Computed values

crystal; space group; functional; enthalpy of formation [eV/atom]; experiment
monoclinic CaBeI4; P2_1/c; r2SCAN+rVV10; -1.22; -
monoclinic GaAsO4; P2_1/c; r2SCAN+rVV10; -1.71; GaAsO4 (P3121): formation enthalpy -240.6 kcal/mol (298 K)
rhombohedral AgIn31Sn8S32; R3; HSEsol; -0.56; -
trigonal KHf2As3; P-3m1; r2SCAN+rVV10; -1.02; -
monoclinic Zr2VW2ReO16; Pm; r2SCAN+rVV10; -2.57; -
rhombohedral NaCdIn3(P2S6)3; R3; r2SCAN+rVV10; -0.56; -
NaAlSe2; Cc; r2SCAN meta-GGA; -1.23; -
hexagonal CsNi3In5; P6/mmm; r2SCAN+rVV10; -0.20; -
orthorhombic Ba2In2O5; Ama2; r2SCAN+U; -2.40; -
orthorhombic Ba2Ti3TaAs4O2; Pmmm; r2SCAN meta-GGA; -1.69; -
Mn8CoNiPt6; Ama2; r2SCAN meta-GGA; -0.59; -
GdFe15InSi15O48; P1; r2SCAN+U; -2.49; -
K2NiO3; Pnma; r2SCAN+U; -1.21; -
monoclinic MnCr3O6; P2_1; r2SCAN meta-GGA; -2.32; -
tetragonal ScGeCl; P4/nmm; r2SCAN+rVV10; -1.42; -
K2Ti3O7; P21/m; r2SCAN meta-GGA; -3.04; -
trigonal GeS; P3m1; r2SCAN+rVV10; -0.21; GeS (orthorhombic, Pnma): formation enthalpy -69 kJ/mol
rhombohedral CaPbMg7Si7F48; R3; r2SCAN meta-GGA; -3.51; -
rhombohedral Hf23N24; R-3m; r2SCAN+rVV10; -1.97; -
triclinic ordered Na0.5Li1.5MgGeSe4; P1; HSEsol; -1.00; -
orthorhombic Cd8BeTe9; C222; r2SCAN+rVV10; -0.41; -
Sc17Mo3TcO35F; P1; r2SCAN meta-GGA; -3.39; -
tetragonal Mg12Zn3NbTe16; I-42m; r2SCAN+rVV10; -0.81; -
Zn2MnTe3; Cmc21; r2SCAN meta-GGA; -0.57; -